CdScNaH6 [P-6] was studied in HSE, where its formation energy equals -0.20 eV per atom. Zn5SeTe4 [R3m] was studied in GGA-PBEsol (remark: without LO-TO splitting), where its highest zone-center phonon frequency equals 220 cm⁻¹. Within MACE-MPA-0+D3(BJ) (machine-learned potential), alpha-Zr2N2S (ε = -2.4% along [0001], all other strain components zero) is found to have an energy relative to the unstrained cell of 7.955 meV/atom and a uniaxial stress, positive in tension of -7.463 GPa. Within GGA-PBEsol, trinickel carbide [R-3c] ((0001) biaxial strain, ε = -1.2%) is found to have a density of states within about 0.2 eV of the Fermi level of 0.657 states/eV per atom, an energy relative to the unstrained cell of 2.674 meV/atom and a mean in-plane stress, positive in tension of -3.822 GPa. Within GGA-PBEsol, Rb2K2BeP2 [R3m] is found to have a volume of 33.2 Å³ per atom. Within GGA-PBEsol, AlIn3P3As [R3m] (in the In3AlP3Sb lattice) is found to have a lowest optical phonon at the zone centre (negative if imaginary) of 64.06 cm⁻¹. Within HSE, PdP2 [C2/c] (-2.4% uniaxial strain along [001], other dimensions held) is found to have a mean distance to the nearest neighbour of 2.228 Å, a shortest distance from P to its first shell of neighbours of 2.192 Å and a longest distance from P to its first shell of neighbours of 2.322 Å. Within HSE, LaAgMgAl4 [P4/mmm] (on the lattice of LaAgMgIn4) (remark: without LO-TO splitting) is found to have a highest zone-center phonon frequency of 217 cm⁻¹. GaSn [C2/m] was studied in GGA-PBEsol, where its mean distance from the Ga site to its 12 nearest neighbours equals 3.185 Å. TiHf3C4 [Pm-3m] was studied in PBEsol+DMFT, where its calculated band gap equals 0.00 eV. Al4V4Nb3Ta [Pmm2] ((001) biaxial strain, ε = +1%) was studied in PET-MAD-S 1.6 (machine-learned potential), where its lowest optical phonon at the zone centre (negative if imaginary) equals 69.97 cm⁻¹. KHIBr [P6_3mc] was studied in r2SCAN+D3(BJ), where its formation energy equals -1.12 eV per atom.